Calculations on thermal-mode ALD of CoSi, step 1 Co(CH2CHCH2)(CO)3, step 2 SiH2I2, on the CoSi(100) growth surface with both Co and Si in the terminating layer (doses: 10 Pa for 2 s then 100 Pa for 10 s, with 5 s purges) with a mean-field microkinetic model on RPBE//rev-vdW-DF2 (worse than guessing on published processes) (remark: this model missed its lab check; growth from the precursor alone may be false; the model has no sink for the precursor's carbon, so any that stays limits growth; some by-products' volatility is assumed; unlimited, CVD-like growth from an endless supply of gas, off the film's composition) yield a net growth per cycle (GPC) of Co at 300 °C of 0.32 atoms/nm² and a net growth per cycle (GPC) of Si at 300 °C of 0.64 atoms/nm². Calculations on thermal ALD of CoSi2 on Si-terminated CoSi2(111) from Co(acac)3, then Si2H6 (doses: 10 Pa for 2 s then 100 Pa for 10 s, with 5 s purges, acac: acetylacetonate) with a mean-field microkinetic model on RPBE//rev-vdW-DF2 (worse than guessing on published processes) (remark: this model missed its lab check; growth from the precursor alone may be false; the model has no sink for the precursor's carbon, so any that stays limits growth; no growth of CoSi2; that may be false, as this functional puts deposition too far uphill) yield a net growth per cycle (GPC) of Co at 400 °C of 0.00 atoms/nm² and a net growth per cycle (GPC) of Si at 400 °C of 0.00 atoms/nm².